compound; space group; system; method; remark; result
Tl2SrSnTe4; I-42m, no. 121; -; rev-vdW-DF2; without LO-TO splitting; highest zone-center phonon frequency 157 cm-1
ZrS3; P2_1/m, no. 11; -2% uniaxial strain along [100]; GFN1-xTB (tight binding); doubtful: it relaxed to a cell whose proportions differ from the given one's by over 8%; lowest optical phonon at the zone centre (negative if imaginary) 77.18 cm⁻¹